Calculated properties

Within r2SCANh, MoYO4 (space group No. 2) is found to have a volume of 13.0 A^3/atom.